DFT results

r2SCAN+rVV10 gives the (0001) surface of HgAsO3I (space group R-3) an ionization potential (IP) of 6.44 eV.
r2SCAN meta-GGA predicts that Tb2Ir3Si (space group P63/mmc) (remark: 4f moments left out) has a magnetic moment of 0.00 μ_B/atom.